Calculated properties

Calculations on hole carriers in rhombohedral BiO3Y in R3c with HSE06 with spin–orbit coupling yield a Seebeck coefficient α for a doping density of 1e+18/cm³ at 300 K of 726 μV/K, a Seebeck coefficient α for a doping density of 1e+19/cm³ at 300 K of 527 μV/K, a Seebeck coefficient α for a doping density of 1e+20/cm³ at 300 K of 330 μV/K and a Seebeck coefficient α for a doping density of 1e+21/cm³ at 300 K of 142 μV/K.
With hybrid DFT (HSE06), we obtain for hole carriers in C15 PrPt2 a Seebeck coefficient α for a doping density of 1e+18/cm³ at 300 K of 6 μV/K, a Seebeck coefficient α for a doping density of 1e+19/cm³ at 300 K of 6 μV/K, a Seebeck coefficient α for a doping density of 1e+20/cm³ at 300 K of 7 μV/K and a Seebeck coefficient α for a doping density of 1e+21/cm³ at 300 K of 13 μV/K.
With HSE06 with spin–orbit coupling, we obtain for holes in Ba2BiScO6 in Fm-3m a Seebeck coefficient α for a doping density of 1e+18/cm³ at 300 K of 736 μV/K, a Seebeck coefficient α for a doping density of 1e+19/cm³ at 300 K of 538 μV/K, a Seebeck coefficient α for a doping density of 1e+20/cm³ at 300 K of 341 μV/K and a Seebeck coefficient α for a doping density of 1e+21/cm³ at 300 K of 154 μV/K.
Calculations on holes in HgInPSe in R3m with HSE06 with spin–orbit coupling yield a Seebeck coefficient α for a doping density of 1e+18/cm³ at 300 K of 396 μV/K, a Seebeck coefficient α for a doping density of 1e+19/cm³ at 300 K of 223 μV/K, a Seebeck coefficient α for a doping density of 1e+20/cm³ at 300 K of 112 μV/K and a Seebeck coefficient α for a doping density of 1e+21/cm³ at 300 K of 42 μV/K.
With HSE06 with spin–orbit coupling, we obtain for n-type conduction in trigonal Br3InK in P-3 a Seebeck coefficient α for a doping density of 1e+21/cm³ at 300 K of -15 μV/K.
Calculations on hole carriers in monoclinic BaH2O2 in P2_1/c with HSE06 with spin–orbit coupling yield a Seebeck coefficient α for a doping density of 1e+21/cm³ at 300 K of 99 μV/K.
Calculations on holes in Ba2ZnZrS5 in Cmc21 with r2SCAN with spin–orbit coupling (remark: The undoped crystal's own electrons and holes change the coefficient by 10 μV/K or more up to 10¹⁸ per cm³ at 900 K, and the second set's often at heavier doping and lower temperature too. Those values hang on the gap, and on giving electrons and holes the same relaxation time. r2SCAN usually makes a gap too narrow. HSE06 gives these bands a gap of 1.78 eV) yield a Seebeck coefficient α for a doping density of 1e+21/cm³ at 300 K of 67 μV/K.
With HSE06 with spin–orbit coupling, we obtain for electrons in RbLu(SO4)2 in P2/c a Seebeck coefficient α for a doping density of 1e+20/cm³ at 300 K of -79 μV/K.
With HSE06 with spin–orbit coupling, we obtain for hole carriers in orthorhombic MgO4SnZn in Imma a Seebeck coefficient α for a doping density of 1e+18/cm³ at 300 K of 718 μV/K, a Seebeck coefficient α for a doping density of 1e+19/cm³ at 300 K of 520 μV/K, a Seebeck coefficient α for a doping density of 1e+20/cm³ at 300 K of 325 μV/K and a Seebeck coefficient α for a doping density of 1e+21/cm³ at 300 K of 154 μV/K.
Calculations on hole carriers in orthorhombic Ba2LaS5Sn in Cmc2_1 with HSE06 with spin–orbit coupling yield a Seebeck coefficient α for a doping density of 1e+18/cm³ at 300 K of 2 μV/K, a Seebeck coefficient α for a doping density of 1e+19/cm³ at 300 K of 2 μV/K and a Seebeck coefficient α for a doping density of 1e+20/cm³ at 300 K of 1 μV/K.
With r2SCAN with spin–orbit coupling, we obtain for hole carriers in trigonal In4S9Sb2 in P-3c1 (remark: The undoped crystal's own electrons and holes change the coefficient by 10 μV/K or more up to 10¹⁸ per cm³ at 900 K, and the second set's often at heavier doping and lower temperature too. Those values hang on the gap, and on giving electrons and holes the same relaxation time. r2SCAN usually makes a gap too narrow. HSE06 gives these bands a gap of 1.43 eV) a Seebeck coefficient α for a doping density of 1e+18/cm³ at 300 K of 668 μV/K, a Seebeck coefficient α for a doping density of 1e+19/cm³ at 300 K of 470 μV/K, a Seebeck coefficient α for a doping density of 1e+20/cm³ at 300 K of 270 μV/K and a Seebeck coefficient α for a doping density of 1e+21/cm³ at 300 K of 68 μV/K.
Calculations on hole carriers in rhombohedral Cd4HgTe5 in R3m with HSE06 with spin–orbit coupling yield a Seebeck coefficient α for a doping density of 1e+21/cm³ at 300 K of 25 μV/K.
With HSE06 with spin–orbit coupling, we obtain for n-type conduction in tetragonal AlBCu2Se4 in I-4 a Seebeck coefficient α for a doping density of 1e+18/cm³ at 300 K of -396 μV/K, a Seebeck coefficient α for a doping density of 1e+19/cm³ at 300 K of -213 μV/K, a Seebeck coefficient α for a doping density of 1e+20/cm³ at 300 K of -85 μV/K and a Seebeck coefficient α for a doping density of 1e+21/cm³ at 300 K of -51 μV/K.
Calculations on n-type conduction in tetragonal BeTe2Zn in I-42d with HSE06 with spin–orbit coupling yield a Seebeck coefficient α for a doping density of 1e+18/cm³ at 300 K of -450 μV/K, a Seebeck coefficient α for a doping density of 1e+19/cm³ at 300 K of -257 μV/K, a Seebeck coefficient α for a doping density of 1e+20/cm³ at 300 K of -108 μV/K and a Seebeck coefficient α for a doping density of 1e+21/cm³ at 300 K of -52 μV/K.
Calculations on hole carriers in monoclinic PdSe3Sn in C2/m with r2SCAN with spin–orbit coupling (remark: The undoped crystal's own electrons and holes change the coefficient by 10 μV/K or more up to 10¹⁹ per cm³ at 900 K, and the second set's often at heavier doping and lower temperature too. Those values hang on the gap, and on giving electrons and holes the same relaxation time. r2SCAN usually makes a gap too narrow) yield a Seebeck coefficient α for a doping density of 1e+21/cm³ at 300 K of 31 μV/K.
With HSE06 with spin–orbit coupling, we obtain for n-type conduction in monoclinic AlCaH5 in P2_1/c a Seebeck coefficient α for a doping density of 1e+21/cm³ at 300 K of -15 μV/K.
With r2SCAN with spin–orbit coupling, we obtain for n-type conduction in orthorhombic Ba2S4Si in Pnma a Seebeck coefficient α for a doping density of 1e+21/cm³ at 300 K of -33 μV/K.
With HSE06 with spin–orbit coupling, we obtain for hole carriers in rhombohedral Li8O6Pb in R-3 a Seebeck coefficient α for a doping density of 1e+18/cm³ at 300 K of 789 μV/K, a Seebeck coefficient α for a doping density of 1e+19/cm³ at 300 K of 590 μV/K, a Seebeck coefficient α for a doping density of 1e+20/cm³ at 300 K of 393 μV/K and a Seebeck coefficient α for a doping density of 1e+21/cm³ at 300 K of 202 μV/K.
With HSE06 with spin–orbit coupling, we obtain for hole carriers in cubic AlCoFeTi in F-43m a Seebeck coefficient α for a doping density of 1e+18/cm³ at 300 K of 548 μV/K, a Seebeck coefficient α for a doping density of 1e+19/cm³ at 300 K of 351 μV/K, a Seebeck coefficient α for a doping density of 1e+20/cm³ at 300 K of 168 μV/K and a Seebeck coefficient α for a doping density of 1e+21/cm³ at 300 K of 49 μV/K.
Calculations on n-type conduction in 27R-CSi in R3m with r2SCAN with spin–orbit coupling yield a Seebeck coefficient α for a doping density of 1e+18/cm³ at 300 K of -485 μV/K, a Seebeck coefficient α for a doping density of 1e+19/cm³ at 300 K of -290 μV/K, a Seebeck coefficient α for a doping density of 1e+20/cm³ at 300 K of -113 μV/K and a Seebeck coefficient α for a doping density of 1e+21/cm³ at 300 K of -31 μV/K.
Calculations on n-type conduction in orthorhombic B2NbNi in Pnma with r2SCAN with spin–orbit coupling (remark: The undoped crystal's own electrons and holes change the coefficient by 10 μV/K or more up to 10²¹ per cm³ at 300 K, up to 10²¹ at 600 K and up to 10²¹ at 900 K, and the second set's often at heavier doping and lower temperature too. Those values hang on the overlap, and on giving electrons and holes the same relaxation time. r2SCAN can close a real gap) yield a Seebeck coefficient α for a doping density of 1e+20/cm³ at 300 K of -2 μV/K and a Seebeck coefficient α for a doping density of 1e+21/cm³ at 300 K of -5 μV/K.
With HSE06 with spin–orbit coupling, we obtain for hole carriers in monoclinic NiP2 a Seebeck coefficient α for a doping density of 1e+18/cm³ at 300 K of 470 μV/K, a Seebeck coefficient α for a doping density of 1e+19/cm³ at 300 K of 277 μV/K, a Seebeck coefficient α for a doping density of 1e+20/cm³ at 300 K of 121 μV/K and a Seebeck coefficient α for a doping density of 1e+21/cm³ at 300 K of 63 μV/K.
With HSE06 with spin–orbit coupling, we obtain for hole carriers in monoclinic C2H6Ag2N12 in C2/c a Seebeck coefficient α for a doping density of 1e+21/cm³ at 300 K of 44 μV/K.
Calculations on n-type conduction in orthorhombic GaLaOSe2 in Pca2_1 with r2SCAN with spin–orbit coupling yield a Seebeck coefficient α for a doping density of 1e+21/cm³ at 300 K of -29 μV/K.
With HSE06 with spin–orbit coupling, we obtain for hole carriers in tetragonal Ag2MgO4 in I4_1/a a Seebeck coefficient α for a doping density of 1e+18/cm³ at 300 K of 704 μV/K, a Seebeck coefficient α for a doping density of 1e+19/cm³ at 300 K of 506 μV/K, a Seebeck coefficient α for a doping density of 1e+20/cm³ at 300 K of 311 μV/K and a Seebeck coefficient α for a doping density of 1e+21/cm³ at 300 K of 143 μV/K.
Calculations on n-type conduction in monoclinic Ba3Ge2N2 in P2_1/m with r2SCAN with spin–orbit coupling (remark: The undoped crystal's own electrons and holes change the coefficient by 10 μV/K or more up to 10²¹ per cm³ at 300 K, up to 10²¹ at 600 K and up to 10²¹ at 900 K, and the second set's often at heavier doping and lower temperature too. Those values hang on the overlap, and on giving electrons and holes the same relaxation time. r2SCAN can close a real gap. HSE06 gives these bands no gap) yield a Seebeck coefficient α for a doping density of 1e+20/cm³ at 300 K of -5 μV/K.
With HSE06 with spin–orbit coupling, we obtain for electrons in ZnS in P3m1 a Seebeck coefficient α for a doping density of 1e+18/cm³ at 300 K of -290 μV/K, a Seebeck coefficient α for a doping density of 1e+19/cm³ at 300 K of -118 μV/K and a Seebeck coefficient α for a doping density of 1e+20/cm³ at 300 K of -31 μV/K.
Calculations on hole carriers in monoclinic GeO5Sc2 in C2/c with r2SCAN with spin–orbit coupling yield a Seebeck coefficient α for a doping density of 1e+21/cm³ at 300 K of 79 μV/K.
With HSE06 with spin–orbit coupling, we obtain for hole carriers in monoclinic O2Sr in C2/c a Seebeck coefficient α for a doping density of 1e+18/cm³ at 300 K of 768 μV/K, a Seebeck coefficient α for a doping density of 1e+19/cm³ at 300 K of 570 μV/K, a Seebeck coefficient α for a doping density of 1e+20/cm³ at 300 K of 375 μV/K and a Seebeck coefficient α for a doping density of 1e+21/cm³ at 300 K of 198 μV/K.
With HSE06 with spin–orbit coupling, we obtain for hole carriers in tetragonal Ba2Ca2OP2 in I4/mmm a Seebeck coefficient α for a doping density of 1e+21/cm³ at 300 K of 25 μV/K.
With r2SCAN with spin–orbit coupling, we obtain for hole carriers in orthorhombic LuTe3 in Cmcm (remark: The undoped crystal's own electrons and holes change the coefficient by 10 μV/K or more up to 10²⁰ per cm³ at 300 K, up to 10²¹ at 600 K and up to 10²¹ at 900 K, and the second set's often at heavier doping and lower temperature too. Those values, of which some even have their sign reversed, hang on the overlap, and on giving electrons and holes the same relaxation time. r2SCAN can close a real gap) a Seebeck coefficient α for a doping density of 1e+20/cm³ at 300 K of -4 μV/K and a Seebeck coefficient α for a doping density of 1e+21/cm³ at 300 K of -4 μV/K.
With HSE06 with spin–orbit coupling, we obtain for electrons in Au3NbTe4 in P-43m a Seebeck coefficient α for a doping density of 1e+18/cm³ at 300 K of -732 μV/K, a Seebeck coefficient α for a doping density of 1e+19/cm³ at 300 K of -534 μV/K, a Seebeck coefficient α for a doping density of 1e+20/cm³ at 300 K of -338 μV/K and a Seebeck coefficient α for a doping density of 1e+21/cm³ at 300 K of -156 μV/K.